First-principles data

Sr6ScAl(BO3)6 in #148, lanthanum incorporated on the strontium sublattice by r2SCAN with HSE06 band edges (remark: further charges may be stable) -> unpaired-electron count n_unp at a net charge of +1 0.00, unpaired-electron count n_unp at a net charge of 0 1, unpaired-electron count n_unp at a net charge of -1 0.00, unpaired-electron count n_unp at a net charge of -3 0.00